Simulation summary

- GaSiTe (space group R3̄m): G0W0 with spin-orbit coupling calculated band gap 1.38 eV
- TlCuZrS₃ (space group Cmcm): HSE06+D3 calculated band gap 1.46 eV